{"compound": "HZO", "space_group": "Pc, monoclinic", "system": "interstitial oxygen, total spin moment of 0 μB in the +2 charge state and 1 μB in the +1 charge state, with a metastable structure in the +2 charge state", "method": "HSE06", "remark": "one charge is never the lowest (negative U); such energies were too low in their lab check", "vertical emission energy for recombination of a conduction band electron with the defect in charge state +2 [eV]": 0.95}
{"compound": "c-silicon", "system": "defect pair of substitutional antimony and interstitial silicon, M_tot = 1 μ_B at q = 0, M_tot = 0 μ_B at q = -1", "method": "r2SCAN", "remark": "it has rearranged away from the named sites; such energies were too low in their lab check", "vertical emission energy for recombination of a conduction band electron with the defect in charge state 0 [eV]": 0.17, "vertical photoionization energy for electron emission from charge state -1 [eV]": 0.24, "Eem^vert (h⁺ capture, initial q = -1) [eV]": 0.53, "vertical valence-band-to-defect transition energy, initial charge 0 [eV]": 0.60}
{"compound": "beta-silicon nitride", "space_group": "P63/m, hexagonal", "system": "defect pair of an aluminum dopant on a silicon site and a nitrogen vacancy defect, at the N site with 3 Si neighbors (average distance 1.73 Å), spin moment 0 μB in the +2 charge state and 1 μB in the +1 charge state", "method": "HSE06", "remark": "one charge is never the lowest (negative U); such energies were too low in their lab check", "vertical emission energy for recombination of a conduction band electron with the defect in charge state +2 [eV]": 2.11, "vertical valence-band-to-defect transition energy, initial charge +2 [eV]": 3.65}
{"compound": "β-gallium oxide", "space_group": "C2/m, monoclinic", "system": "iridium dopant on a gallium site, at the Ga site with 6 O neighbors (average distance 2.00 Å), spin moment 1 μB in the +1 charge state and 0 μB in the 0 charge state", "method": "r2SCAN", "remark": "the host also self-traps holes; such energies were too low in their lab check", "Eem^vert (h⁺ capture, initial q = 0) [eV]": 0.93, "vertical valence-band-to-defect transition energy, initial charge +1 [eV]": 2.38}
{"compound": "monoclinic HfO2", "space_group": "P21/c", "system": "N on O's site next to a vacancy of O, on the O site with 3 Hf neighbours at a mean 2.08 Å and the O site with 3 Hf neighbours at a mean 2.08 Å, net spin 0 μB at charge +3 and 1 μB at charge +2, in a metastable form at charge +2", "method": "HSE06", "remark": "one charge is never the lowest (negative U); such energies were too low in their lab check", "vertical emission energy for recombination of a conduction band electron with the defect in charge state +3 [eV]": 0.80, "vertical photoionization energy for electron emission from charge state +2 [eV]": 3.22}
{"compound": "4H-silicon carbide", "system": "defect pair of a beryllium dopant on a silicon site and a magnesium dopant on a silicon site, on two quasi-cubic Si lattice sites, total spin moment 0 μB in the -2 charge state and 1 μB in the -3 charge state, a metastable rather than ground state in the -3 charge state", "method": "DD-r²SCAN", "remark": "the spin is unsure; the pair isn't bound at some charges; such values missed their lab check", "vertical emission energy for recombination of a conduction band electron with the defect in charge state -2 [eV]": 1.38, "vertical photoionization energy for electron emission from charge state -3 [eV]": 2.25, "Eem^vert (h⁺ capture, initial q = -3) [eV]": 1.25, "vertical valence-band-to-defect transition energy, initial charge -2 [eV]": 2.12}
{"compound": "α-alumina", "space_group": "R-3c, rhombohedral", "system": "defect pair of a fluorine dopant on an oxygen site and an oxygen vacancy defect, M_tot = 1 μ_B at q = +2, M_tot = 0 μ_B at q = +1", "method": "DD-r²SCAN", "remark": "the pair isn't bound at some charges; such values missed their lab check", "vertical emission energy for recombination of a conduction band electron with the defect in charge state +2 [eV]": 3.63, "vertical photoionization energy for electron emission from charge state +1 [eV]": 7.05, "Eem^vert (h⁺ capture, initial q = +1) [eV]": 3.10, "vertical valence-band-to-defect transition energy, initial charge +2 [eV]": 6.52}
{"compound": "monoclinic zirconia", "space_group": "P21/c, monoclinic", "system": "nitrogen dopant on an oxygen site, O site with 4 Zr ligands, mean bond length 2.21 Å, net spin moment 1 μB when the charge is 0 and 0 μB when it is -1, metastable geometry at charge 0", "method": "r2SCAN", "remark": "one charge is never the lowest (negative U); such energies were too low in their lab check", "vertical emission energy for recombination of a conduction band electron with the defect in charge state 0 [eV]": 2.30}
{"compound": "wurtzite GaN", "space_group": "P63mc", "system": "Li on Ga's site next to S on N's site, net spin 2 μB at charge +1 and 1 μB at charge 0", "method": "DD-r²SCAN", "remark": "such values missed their lab check", "vertical emission energy for recombination of a conduction band electron with the defect in charge state +1 [eV]": 2.30, "vertical valence-band-to-defect transition energy, initial charge +1 [eV]": 1.39}
{"compound": "hexagonal La2O3", "space_group": "P-3m1", "system": "Co on La's site, net spin 4 μB at charge 0 and 3 μB at charge -1", "method": "HISS", "remark": "such values missed their lab check", "vertical emission energy for recombination of a conduction band electron with the defect in charge state 0 [eV]": 2.19, "vertical photoionization energy for electron emission from charge state -1 [eV]": 4.98}
{"compound": "rutile titanium dioxide", "system": "palladium dopant on a titanium site, M_tot = 2 μ_B at q = +2, M_tot = 1 μ_B at q = +1", "method": "HSE06", "remark": "the same atoms are lower as another defect; depends on the cell's size; such energies were too low in their lab check", "vertical emission energy for recombination of a conduction band electron with the defect in charge state +2 [eV]": 2.04}